Calculated properties

Within binary-encounter-Bethe (BEB) theory on G0W0 levels//ωB97X-D3(BJ), gaseous GeCl2(NH2) (name: amidodichlorogermanium) (remark: not checked against measurements) is found to have a 70 eV total electron ionisation (EI) cross-section of 13.1 Å², a 100 eV total electron ionisation (EI) cross-section of 12.4 Å², a 200 eV total electron ionisation (EI) cross-section of 9.53 Å², a 500 eV total electron ionisation (EI) cross-section of 5.43 Å² and a 1000 eV total electron ionisation (EI) cross-section of 3.25 Å².

The complex formed by substitutional bismuth and substitutional carbon in germanium (at the measured lattice, charge +1, C3v symmetry, atom: the defect's C, with 3 Ge and 1 Bi as neighbours) was studied in r2SCAN, where its maximum eigenvalue of the atom's 3×3 on-site Hessian block (all other atoms frozen) equals 11.6 eV/Å², its middle eigenvalue of the on-site force-constant matrix with all other atoms held fixed equals 11.6 eV/Å² and its on-site force constant along the softest direction (all other atoms fixed) equals 9.18 eV/Å².

Beryllium incorporated on the aluminum sublattice in α-alumina (M_tot = 1 μ_B at q = 0, M_tot = 0 μ_B at q = -1) was studied in HISS (remark: such barriers missed their lab check, and real ones can be far lower), where its Marcus hole-capture barrier, q = -1 equals 0.00 eV.

Iron incorporated on the zirconium sublattice in monoclinic zirconia [P2₁/c] (charge -2, spin 2, about C1 symmetry, nucleus: Zr with 7 O at 1.96 to 2.34 Å, 3.87 Å from the atom with the most spin) was studied in HSE06 (remark: hardly checked against measurements for such a metal; the isotropic part is numerically unsure by about 3 MHz; the isotropic part lacks core polarization), where its a_iso(⁹¹Zr) equals -1.67 MHz.

Within DD-PBE0 on HSE06 geometries, tungsten incorporated on the gallium sublattice in gallium arsenide (charge 0, spin 1/2, about D2d symmetry, nucleus: As with 4 Ga at 2.45 to 2.46 Å, 4.7 Å from the atom with the most spin, mean of 4 alike) (remark: the ground state is unsure) is found to have an arsenic-75 quadrupolar coupling constant C_Q of -3.66 MHz and a site spin magnetisation (Voronoi-cell integration) of 0.001 electrons.

Within transition-state theory on r2SCAN+rVV10, the reaction Si-CH3 + CH3OH → Si-OCH3 + CH4 of one molecule with one Si-CH3 bond in porous organosilica glass (SiCOH) with Me/Si = 2/3 (simulation cell: Si₂₇C₁₈O₄₅H₅₄) (one typical bond, r = 1.84 Å, θ(Si–C–X) = 111°/111°/111°, nearest neighbors of attacked Si: 3 O and 1 C, of leaving C: 3 H and 1 Si) (remark: not checked against measurements; the glass is a bond-switching model; no tunnelling or back reaction) is found to have a log10 of the pre-exponential factor in s⁻¹ at 25 °C, including the zero-point contribution of 13.5, a log10(k/s⁻¹) at 400 °C, with the molecule already next to the bond of -3.5, a base-10 logarithm of the per-bond reaction rate in s⁻¹ under equilibrium with the gas phase (p = 1 bar, T = 400 °C) of -7.6, a log10 of the pre-exponential factor in s⁻¹ at 400 °C, including the zero-point contribution of 12.4, a log10(k/s⁻¹) at 900 °C, with the molecule already next to the bond of 2.9 and a base-10 logarithm of the per-bond reaction rate in s⁻¹ under equilibrium with the gas phase (p = 1 bar, T = 900 °C) of -2.3.

Within r2SCAN+rVV10 on r2SCAN geometries, one impact of a neutral 25 eV C atom on p(2×2)-reconstructed clean Si(100) with buckled dimers (snapshot at peak force on a projectile launched straight down at a 0 K slab, toward a spot 0.1 Å from the highest Si atom, on a line 0.10 Å from a top Si and 1.82 Å from another Si 1.4 Å below the top) (remark: not checked against measurements; one trajectory, not a mean) is found to have a potential energy with respect to the substrate at rest and the projectile at infinite separation of 17.06 eV.

Within PBEsol, a single Sb atom adsorbed on Ru(10-10) is found to have a shortest distance to an Ru atom at the most stable adsorption site of 2.68 angstrom, an adsorption height at the most stable site, measured from the clean surface's topmost atom of 1.64 angstrom, a Bader charge at the most stable site of 0.19 e and an absolute value of the Hirshfeld-projected spin moment on the adatom, most stable site of 0.00 Bohr magnetons.

antipolar orthorhombic (Pbca) Hf0.5Zr0.5O2 with K on 6.25% of the cation sites and compensating vacancies on 4.69% of the O sites (stress-free, one quasi-random Hf15Zr15K2O61 cell) was studied in r2SCAN (remark: not checked against measurements; a more distorted form of the stress-free polar phase is lower), where its relative energy with respect to the ferroelectric Pca2_1 phase equals -25.3 meV per formula unit.

Cerium incorporated on the titanium sublattice in tetragonal lead titanate [P4mm] was studied in HSE06 (remark: this charge state isn't settled), where its nearest-neighbor Ce-O distance (charge state +2) equals 2.13 angstrom, its displacement of Ce from the lattice site in charge state +2 equals 0.09 angstrom, its nearest-neighbor Ce-O distance (charge state 0) equals 2.05 angstrom, its displacement of Ce from the lattice site in charge state 0 equals 0.10 angstrom, its nearest-neighbor Ce-O distance (charge state -1) equals 2.17 angstrom and its displacement of Ce from the lattice site in charge state -1 equals 0.19 angstrom.

Within r2SCAN on HSE06 geometries, Fe on Ga's site next to P on N's site in wurtzite GaN [P63mc] (charge -1, spin 2, about Cs symmetry, nucleus: Ga with 4 N at 1.90 to 1.96 Å, 3.27 Å from the atom with the most spin, mean of 2 alike) (remark: the isotropic part lacks core polarization; in a test radical the isotropic part was over 25% off the all-electron value) is found to have a gallium-69 contact hyperfine constant of 9.41 MHz and a b(⁶⁹Ga) (axial hf term, A∥ = a + 2b) of 0.70 MHz.

Within r2SCAN, Zn on C's site in NbC [Fm-3m] (rich limits set by the pure elements or spontaneous vacancies, ignoring other compounds) (remark: not checked against measurements) is found to have a solution energy of Zn under Nb-rich conditions, relative to bulk Zn of 3.31 eV and a solution energy of Zn under C-rich conditions, relative to bulk Zn of 3.37 eV.

An F atom (bonded to Si, and to Hf of the surface) of intact adsorbed SiF4 on OH-terminated m-HfO₂(001) (7.6 bridging OH nm⁻²) (adsorbate coverage of 0.95 per nm²) was studied in PBEsol ΔSCF on r2SCAN+rVV10 geometries (remark: not checked against measurements), where its F 1s core-level shift (CLS) from the line of F bound to Si in gas-phase SiF₄ equals -3.88 eV.

The complex formed by substitutional beryllium and substitutional oxygen in diamond (carbon) (global-minimum configuration found for each charge state) was studied in HSE06, where its (0/-1) charge transition level above the VBM at -1.5% hydrostatic volume change equals 2.387 eV, its (0/-1) charge transition level above the VBM at +1.5% hydrostatic volume change equals 2.253 eV, its ε(0/-1) − E_VBM at -2% (001) biaxial strain, lowest-energy orientation equals 2.191 eV, its ε(0/-1) − E_VBM at +2% (001) biaxial strain, lowest-energy orientation equals 1.838 eV, its defect level E(0/-1) − E_v in the most stable orientation, uniaxially stressed along [110] to -1% strain equals 2.251 eV and its defect level E(0/-1) − E_v in the most stable orientation, uniaxially stressed along [110] to +1% strain equals 2.128 eV.

Within r2SCAN+rVV10//rev-vdW-DF2, the reaction Ti(N(CH3)2)2Cl2* → Ti(N(CH3)2)Cl2* + N(CH3)2* on Al-terminated γ-TiAl(110) precovered with 3.7 N(CH3)2 per nm² (in-plane cell area 1.37 nm²) (remark: the same calculation in rev-vdW-DF2 missed its lab check on clean surfaces' barriers; the layer rearranges into a higher form than its reference, and a lower one may exist; the slab's lower magnetic state isn't used; it binds differently on the clean surface) is found to have a change in transition-state energy from the clean surface, with both energies relative to the gas of 3.40 eV.

Within r2SCAN molecular dynamics, a primary knock-on tungsten atom in tungsten diselenide (2H stacking, CN = 6 (Se), 150-atom cell, 0 K, cell parameters from r2SCAN+rVV10, launched in the [0.69 0.31 -1 -0.51] direction, 31° off the nearest bond, miss distance 1.3 Å from the Se atom 2.2 Å in front) is found to have a maximum PKA displacement at a recoil energy of 6.91 eV of 0.85 angstrom, a maximum PKA displacement at a recoil energy of 11.9 eV of 1.81 angstrom, a maximum PKA displacement at a recoil energy of 14.3 eV of 2.04 angstrom, a maximum PKA displacement at a recoil energy of 17.2 eV of 2.32 angstrom, a maximum PKA displacement at a recoil energy of 20.6 eV of 2.77 angstrom and a maximum PKA displacement at a recoil energy of 24.8 eV of 4.03 angstrom.

Within RPBE on r2SCAN geometries, vacancy-mediated migration of yttrium in molybdenum mononitride [Pnma] (on the Mo site, paired with a V_Mo, axes b < c < a) (remark: not checked against measurements; the perfect host can distort, which makes this less sure; a structure wasn't relaxed in its final electronic state; activation energies built on it missed their lab check) is found to have a migration energy along [010] of 3.22 eV, an upper-bound migration barrier for diffusion in the (100) plane of 3.34 eV, an upper bound on the migration barrier for three-dimensional diffusion of 3.56 eV and an energy of the highest solute–vacancy exchange transition state above the lowest-energy solute–vacancy pair of 0.89 eV.

Within binary-encounter-Bethe (BEB) theory on G0W0 levels//ωB97X-D3(BJ), gaseous Ta(tBu)Cl4 (name: (tert-butyl)tetrachlorotantalum) (remark: not checked against measurements) is found to have a peak value of the total electron ionisation cross-section Q_ion of 29.9 Å² and an electron impact energy at maximum σ_ion of 70 eV.

Within r2SCAN, indium incorporated on the lanthanum sublattice in rhombohedral lanthanum aluminate (remark: this charge state isn't settled) is found to have a nearest-neighbor In-O distance (charge state +2) of 2.22 angstrom, a displacement of In from the lattice site in charge state +2 of 0.48 angstrom, a nearest-neighbor In-O distance (charge state +1) of 2.25 angstrom and a displacement of In from the lattice site in charge state +1 of 0.24 angstrom.

Within harmonic transition-state theory on optB88-vdW//rev-vdW-DF2, the reaction HfCp2(NH)Cl2* → HfCp2(NH)Cl* + Cl* on Hf/N-terminated HfN(100) (remark: the same calculation in rev-vdW-DF2 missed its lab check on barriers; the saddle has no imaginary mode on a rigid slab) is found to have a log10 k_f(200 °C) in s⁻¹ of 9.7, a log10 k_f(300 °C) in s⁻¹ of 10.1, a log10 k_f(400 °C) in s⁻¹ of 10.4 and a log10(k_rev/s⁻¹) at 300 °C, per site at unit coverages of 3.4.

Within HSE06 + one-dimensional multiphonon theory, the complex formed by carbon incorporated on the silicon sublattice and a nitrogen vacancy defect in beta-silicon nitride (N site type: 3 × Si at mean 1.74 Å, spin polarization 1 μB at q = -2 and 0 μB at q = -3, metastable minimum used for q = -2) (remark: it has rearranged away from the named sites; the same atoms are lower as another defect; the repulsion is overstated; depends on where the coupling is taken; such values missed their lab check badly, and real capture can be far faster) is found to have an electron capture cross-section σ_n at 300 K via direct multiphonon emission, defect charge q = -2 before capture of 6.1e-23 cm², an electron capture cross-section σ_n at 150 K via direct multiphonon emission, defect charge q = -2 before capture of 1.4e-24 cm², an electron capture cross-section σ_n at 450 K via direct multiphonon emission, defect charge q = -2 before capture of 4.9e-22 cm², a direct multiphonon electron capture coefficient at 300 K for the defect in charge state -2 of 8.5e-16 cm³/s and an activation energy of the electron capture cross-section near 300 K, charge state -2 of 0.13 eV.

Within r2SCAN-D4//ωB97X-D3(BJ), the gas-phase dissociative ionization e⁻ + Se(NH2)(OtBu) → Se(OtBu)⁺ + NH2 + 2 e⁻ (remark: not checked against measurements) is found to have a thermodynamic threshold energy at 0 K of 10.46 eV.

Within r2SCAN + one-dimensional multiphonon theory with HSE06 coupling, magnesium incorporated on the germanium sublattice in alpha-quartz germanium dioxide (spin state with total moment 0 μB for defect charge 0 and 1 μB for defect charge -1, metastable form of the defect at charge -1) (remark: it has rearranged away from the named sites; one vibration describes it poorly; from an extrapolated curve; such values missed their lab check badly, and real capture can be far faster) is found to have an electron capture cross-section σ_n at 300 K via direct multiphonon emission, defect charge q = 0 before capture of 3.7e-23 cm².

P-for-Co substitution at the CSL interface of B20 CoSi(001) and TiN(111) (N-terminated) (solute on an Co site, 0.7 Å from the interface, 1.15 nm²/solute, 6:15 matched surface cells, rotated 0°, TiN strained by 1.5%/-2.4%) was studied in r2SCAN (remark: not checked against measurements; an idealized interface, with no sites tried inside the TiN; r2SCAN probably overstates its magnetism; may not be fully relaxed; the host has moments that may be an artifact; the interface was relaxed in a higher electronic state), where its segregation energy relative to a substitutional site in bulk CoSi (negative = favorable segregation) equals -3.59 eV.

Chromium incorporated on the aluminum sublattice in aluminum nitride (-2 charge state, S = 5/2, near-C3v symmetry) was studied in DD-PBE0 on HSE06 geometries, where its spin population summed over all Al atoms equals 0.37 electrons, its spin population summed over all Cr atoms equals 4.21 electrons and its spin population summed over all N atoms equals 0.43 electrons.

the reaction Al(N(CH3)2)2(Me-amd)* → Al(N(CH3)2)(Me-amd)* + N(CH3)2* on Al-terminated NiAl(100) (Me-amd: N,N'-dimethylacetamidinate) was studied in harmonic transition-state theory on RPBE//rev-vdW-DF2 (remark: the barrier may be far too high, as the path may not begin at the reactant's lowest pose; no saddle, as the path falls straight to the products), where its log10 k_f(200 °C) in s⁻¹ equals 5.5, its log10 k_f(300 °C) in s⁻¹ equals 6.8, its log10 k_f(400 °C) in s⁻¹ equals 7.7, its log10(k_rev/s⁻¹) at 300 °C, per site at unit coverages equals 6.4 and its log10 of the reaction probability per incident gas molecule at 300 °C equals -3.2.

Within LAK on r2SCAN geometries, an O atom (bonded to 3 Ga and 1 Zn at 1.94 to 2.07 Å) in amorphous Ga-Zn oxide (Ga:Zn = 5:1) (defect-free, quenched sample 6) (remark: such values missed their lab check; a learned potential made the glass) is found to have a C_Q(¹⁷O) of -3.10 MHz.

Within RPBE, a single Co adatom at an A step (with a square microfacet) of Re(0001) (remark: the same calculation in r2SCAN+rVV10 missed its lab check on metal adatoms; functionals disagree on its spin) is found to have an energy change on adsorbing a free atom at the step's foot (negative if bound) of -4.642 eV.

Y-doped tetragonal (P42/nmc) Hf₀.₂₅Zr₀.₇₅O₂ with Y on 6.25% of cation sites and compensating vacancies on 1.56% of O sites (stress-free, Zr₂₃Hf₇Y₂O₆₃ SQS supercell, one configuration) was studied in HSE06 (remark: not checked against measurements), where its calculated bandgap energy (counting any defect levels) equals 5.75 eV.

Substitutional C on the Si site at the C core of the vacancy Frank partial in silicon carbide [P6₃mc] (polytype 4H, Burgers vector b = 1/4[0001], line sense ⟨11-20⟩, fault lying in (0001), best core structure located, defects 12.3 Å apart along the core) was studied in r2SCAN (remark: this method missed its lab check in Si), where its dislocation binding energy for a Fermi level 0.57 eV above the valence band maximum, positive if attractive equals 2.72 eV and its dislocation binding energy for a Fermi level 1.74 eV above the valence band maximum, positive if attractive equals 2.05 eV.

Within HSE06, Cl-doped amorphous Ga-Zn-O (one Cl_O, Ga:Zn = 1:2) (fourfold O site in the pristine host with Ga at 1.85 Å and Zn at 2.01, 2.01 and 2.10 Å, E_F = E_C, ½Cl₂ and ½O₂ as references) (remark: a learned potential made the glass; not checked against measurements; one site in one model; may include the glass's own relaxation; includes a lasting rearrangement of the glass) is found to have a formation energy in charge state +1 of 1.95 eV.

the gas-phase dissociative ionization e⁻ + Ta(vinyl)F4 → Ta(vinyl)F3⁺ + F + 2 e⁻ was studied in CCSD(T)//ωB97X-D3(BJ) (remark: not checked against measurements), where its thermodynamic threshold energy at 0 K equals 13.04 eV.